Calculated properties

monoclinic HfO2 [P21/c], Fe on Hf's site, charge -2, spin 2, about C1 symmetry, nucleus: Hf with 7 O at 1.96 to 2.29 Å, 3.85 Å from the atom with the most spin | PBEsol on HSE06 geometries (remark: hardly checked against measurements for such a metal; the isotropic part lacks core polarization) | isotropic component of the ¹⁷⁷Hf hyperfine tensor 3.96 MHz | ¹⁷⁷Hf dipolar HFC A_dip (A∥ = A_iso + 2A_dip) 0.21 MHz
the second transition state in the aqueous oxidation of the Si-H bond of Si(SiH3)(PH2)(OH)-H (a cluster model of silicon with phosphorus) by H2O2, 3 further explicit waters, etchant at 1 mol/L, multistep oxidation; at this point: H-O forms, Si-H breaks, O-O breaks and H transfer | ωB97M-V/SMD//B3LYP-D4 | WBI(Si–H_leaving) 0.57 | IAO charge on the central Si atom 0.99 e | charge of the departing H atom in the intrinsic atomic orbital basis -0.20 e
P42/nmc HfO2 containing 6.25 cation% Mo and compensating cation vacancies on 3.12% of the cation sites, fully relaxed, single Hf29Mo2O64 SQS | LDA (remark: not checked against measurements; the tetragonal cell is distorted, and is tetragonal only on average) | orientationally averaged ε_∞ 5.36
Al(CH3)Cl* dissociation into AlCl* and CH3* on Rh(111) | optB88-vdW//rev-vdW-DF2 (remark: this method puts whole depositions too far uphill) | ΔE_rxn (species adsorbed separately) -0.02 eV
CFC(O)CCO* dissociation into CFCO* and CCO* on Cu(111) | optB88-vdW//rev-vdW-DF2 (remark: the same calculation in rev-vdW-DF2 missed its lab check) | activation barrier relative to the adsorbed reactant 0.58 eV
In2O3(111) (bixbyite, fluorinated, F coverage 10.1 nm⁻²), surface In atom (bonded to 3 O and 3 F; 1.9 Å below the surface's top heavy atom; one of 3 alike) | r2SCAN ΔSCF on r2SCAN+rVV10 geometries (remark: its lab check passed, but had no case like this; one of several forms of this termination) | E_B(In 3d5/2) − E_B(substrate In 3d5/2) 0.79 eV | In 3d5/2 BE shift from the substrate line (initial-state part only) 0.46 eV | screening component of the substrate-referenced indium 3d5/2 binding-energy shift 0.33 eV
gas-phase dissociative electron attachment e⁻ + FeCpCl(CO)2 → FeCl(CO)2⁻ + Cp | B2GP-PLYP-D3(BJ)//ωB97X-D3(BJ) (remark: not checked against measurements; the double hybrid and the other functionals disagree) | thermochemical onset at 0 K 1.41 eV
neutral Zn atom interacting with a second neutral Zn atom in vacuum, vs. E_cm, classical scattering on the repulsive part of V(r), lowest state found | scalar-relativistic LDA (remark: not checked against measurements) | σ_MT(E = 100 eV) 3.61 Å² | σ_MT(E = 300 eV) 2.28 Å² | σ_MT(E = 1000 eV) 1.22 Å² | σ_MT(E = 3000 eV) 0.615 Å²
amorphous InGaZnO4 generated with a cooling rate of 3 K/ps, O atom (bonded to 1 In and 2 Ga; 3.30 Å from the defect) at an O vacancy (charge 0; the missing O was bonded to 2 In and 1 Ga; nearest metals Ga at 1.6 Å, In at 1.8 Å, In at 2.4 Å, Ga at 3.3 Å and Zn at 3.4 Å) | r²SCAN (remark: such values missed their lab check; a learned potential made the glass) | electric quadrupole coupling constant C_Q of the O-17 nucleus 6.02 MHz | EFG tensor asymmetry 0.17
α-cristobalite SiO2(101) surface with 4.9 single silanol groups/nm², reaction O-SiH2(NEt2)* + OH → O-SiH(NEt2)* + H2O (hydrogen abstraction by a radical; following O-H* + SiH2(NEt2)2 → O-SiH2(NEt2)* + HNEt2; the grafted Si is bonded to one O of the surface), A_cell = 1.63 nm² | r2SCAN+rVV10 | change in outward dipole moment per cell from the pre-reaction to the post-reaction surface (any gaseous product removed) -0.04 e Å
anatase TiO2 co-doped with 1 Al and 1 V on Ti sites per 16 formula units, lowest in energy of the arrangements tried, cell shape and volume relaxed, space group P1 | r2SCAN+rVV10 (remark: not checked against measurements) | ECN of V 5.3 | greatest distance of any V atom from its ideal site 0.20 angstrom | average length of the bonds to aluminum 1.912 angstrom | smallest nearest-neighbor distance around Al 1.883 angstrom | ECN of Al 5.9 | greatest distance of any Al atom from its ideal site 0.03 angstrom
AlN(0001)-2×2, N adatom structure, H-covered, reaction H* → H(g) (desorption of a radical) at a surface N adatom, in-plane supercell area 1.00 nm² | RPBE//r2SCAN+rVV10 (remark: not checked against measurements) | desorption energy 4.92 eV
Si(100)-(2×1) surface with every surface dimer terminated by one H per atom, etch step H2O2(g) → H2O (near the surface, with no covalent bond to it) + O (on the site's own Ge and its neighbour Si), with the surface's Ge-Si (the named bond) parted (the first reaction of H2O2 near the Ge-Si dimer bond of (*Si)2(*SiH)GeH; Ge in place of the reacting Si atom), 1.18 nm² slab cell | r2SCAN+rVV10 | zero-point correction to the activation barrier from the adsorbed state -0.04 eV | zero-point contribution to the energy of the transition state above the separated reactants -0.01 eV | ZPE correction to E_ads before reaction 0.03 eV | ZPE(product) − ZPE(separated reactants) 0.04 eV
the gas-phase dissociative electron attachment e⁻ + C2F5Cl → CF3CFCl + F⁻, parent molecule: chloropentafluoroethane | B2GP-PLYP-D3(BJ)//ωB97X-D3(BJ) (remark: not checked against measurements) | thermochemical onset at 0 K 1.49 eV
a-In–Ga–Zn–O with cation ratio In:Ga:Zn = 2:1:1, 36 In atoms, quenched sample no. 3, free of defects | r²SCAN (remark: not checked against measurements; a learned potential made the glass) | mean initial-state ΔE_B(In 1s) for the 15 sites with In–O coordination number 5 (zero at the mean of all In sites) 0.12 eV | mean initial-state ΔE_B(In 1s) for the 20 sites with In–O coordination number 6 (zero at the mean of all In sites) -0.09 eV
the reactant complex of the gas-phase reaction Hf(N(CH3)2)4 + cyclo[NHSiH2NHSiH2] → Hf(NHSiH2NHSiH2N(CH3)2)(N(CH3)2)3, singlet; second reactant: a molecular model of a silazane ring of two Si; surface modeled: silicon nitride | r2SCAN-D4//ωB97X-D3(BJ) (remark: not checked against measurements; a structure keeps a stray imaginary mode) | relative enthalpy at 298 K (vs. separated reactants) -63.0 kJ/mol
Ru2Si [Pnma], randomly located silicon vacancy defects (V_Si), Si-site fraction 19%, overall site fraction 6.2/100, no phonons, direction-averaged | r2SCAN + Kubo-Greenwood on PBEsol geometries (remark: not checked against measurements; many defects may have changed form on relaxing; a cell changed shape, which a film might not allow; not fully relaxed) | residual electrical resistivity 130 μΩ cm | residual electrical resistivity normalized by defect concentration 21 μΩ cm per % of sites
gaseous ZnCl(OH), name: chloro(hydroxo)zinc | ωB97M-V//ωB97X-D3(BJ) | Zn 4s contribution to the orbital occupied by the extra electron at the optimized anion geometry 57 % | Cl 3p contribution to the orbital occupied by the extra electron at the optimized anion geometry 11 % | O 2p contribution to the orbital occupied by the extra electron at the optimized anion geometry 8 % | portion of the geometry-optimised anion's extra-electron orbital falling outside the shells occupied in the free atoms 21 % | rms radius of the added electron's orbital at the anion equilibrium geometry 2.0 angstrom
AbA-BcB-AbA-stacked 3-layer WSe2, stacking sequence read from the bottom up, capital letters denote anions | rev-vdW-DF2 (remark: not checked against measurements) | lattice constant set equal to that of the freestanding monolayer 3.299 angstrom | binding energy per pair of adjacent layers 22.40 meV/Å^2 | potential step (top vacuum minus bottom vacuum) 0.0 mV | out-of-plane polarization P_2D (positive upward) 0.000 pC/m
beta-silicon nitride [P63/m], point defect C_Si, charge -1, spin 1/2, about C1 symmetry, nucleus: Si with 4 N at 1.72 to 1.74 Å, 2.52 Å from the atom with the most spin | PBEsol on HSE06 geometries (remark: this charge is never the stable one; the isotropic part lacks core polarization) | Fermi-contact hyperfine coupling a for silicon-29 -65.0 MHz | anisotropic part b of the silicon-29 hyperfine interaction (where A∥ = a + 2b) -3.49 MHz
layer of adsorbed SiCl on Si/Ti-terminated C54-phase TiSi2(131) (lattice parameters a < b < c), slab cell with a surface area of 1.11 nm² | rev-vdW-DF2 | work function Φ at 9.0 nm⁻² 5.49 eV | layer-averaged Bader charge of the adsorbates at a surface density of 9.0 nm⁻² -0.17 e | work function Φ at 10.0 nm⁻² 5.49 eV | layer-averaged Bader charge of the adsorbates at a surface density of 10.0 nm⁻² -0.15 e
R-type MoSe2 homobilayer switching from AbA BcB to AbA CaC stacking by interlayer sliding, P = 1 GPa along the layer normal, ABC notation starting at the bottom, uppercase for anion sites | r2SCAN+rVV10 (remark: not checked against measurements) | 2D elastic tensor component C11 of one layer 121.0 N/m | 2D elastic tensor component C12 of one layer 28.0 N/m
gas-phase reaction CH3C(NH)NH2 → CH2C(NH)NH2 + H | optB88-vdW//PBE0-D3(BJ) (remark: not checked against measurements) | molar enthalpy of reaction at 298 K 388.5 kJ/mol
sphalerite-type AlN with Sb occupying 25% of the cation sublattice, fully relaxed, single Al36Sb12N48 SQS | LDA (remark: not checked against measurements) | a-axis lattice parameter 4.531 angstrom
an O vacancy with added H near the interface of amorphous Al2O3 on amorphous In3GaZn2O8, 0.4 Å into the amorphous Al2O3 from interface 2 | r²SCAN (remark: one site in one model; the passivant doesn't stay bonded at the defect; its depth differs with its charge; this method missed its lab check) | O-H bond length, charge state +3 0.969 angstrom | harmonic O-H stretch frequency at charge +3 3692 cm^-1 | anharmonic O-H stretch wavenumber, charge state +3 3515 cm^-1 | harmonic O–deuterium stretch wavenumber, q = +3 2688 cm^-1 | anharmonic O-deuterium stretching vibrational frequency in the +3 charge state 2593 cm^-1
monoclinic (P21/c) HfO2 with V on 12.5% of the cation sites and compensating vacancies on 3.12% of the cation sites, stress-free, one quasi-random Hf27V4O64 cell | HSE | ε_r^S (static, mean) 19.5 | ε_min^S (static, smallest principal value) 16.1 | intermediate principal static dielectric constant at constant strain 20.1 | highest principal component of the static clamped-strain permittivity 22.4
H-decorated N dangling bond at an Si–N–Si site close to the Si3N4-on-Si(001) interface, d_int = 3.1 Å (in a-Si3N4, from interface #1) | r²SCAN (remark: one site in one model; shallow levels aren't counted; a lower structure may be missing) | equilibrium charge state for any Fermi level position in the Si gap 0.00 e
bilayer van der Waals heterostructure of PtSe2 on SnS2 in the antiparallel AbC BaC configuration, stacking order: bottom → top, anions: uppercase, in-plane lattices: strained to match | HSE06-D3(BJ) on r2SCAN+rVV10 geometries (remark: not checked against measurements; sensitive to the layer spacing, which this method didn't relax) | energy referenced to the AbC AcB stacking order 10.07 meV per unit cell
a-Al2O3/a-InGaZn4O7 interface with a nearby oxygen vacancy, z = 2.6 Å into a-InGaZn4O7 (z = 0 at interface 2), bonding neighbors: 3 In | HSE (remark: one site in one model; a metastable level; the glass itself may hold the carrier; this method missed its lab check) | (+1/0) charge transition level above the VBM of amorphous InGaZn4O7 2.38 eV | E_c − E(+1/0), amorphous InGaZn4O7 0.09 eV | (+1/0) charge transition level above the VBM of amorphous Al2O3 2.55 eV | E_c − E(+1/0), amorphous Al2O3 2.89 eV
gas-phase reaction SnF4(NCMe) → SnF4 + MeCN, NCMe: acetonitrile | a collision-limit estimate on CCSD(T)//PBE0-D3(BJ) (remark: not checked against measurements) | upper limit of log10 k∞ (k∞ in s⁻¹) at 200 °C 9.2 | upper limit of log10 k∞ (k∞ in s⁻¹) at 300 °C 10.5 | upper limit of log10 k∞ (k∞ in s⁻¹) at 400 °C 11.5
reaction SiHClBr(g) + e⁻ → SiClBr⁺(g) + H(g) + 2e⁻ | B2GP-PLYP-D3(BJ)//ωB97X-D3(BJ) (remark: not checked against measurements) | thermochemical onset at 0 K 11.31 eV
CNH* → CN* + H* on Ru(10-15) | rev-vdW-DF2 (remark: not checked against measurements) | ΔE_rxn (species adsorbed separately) -0.19 eV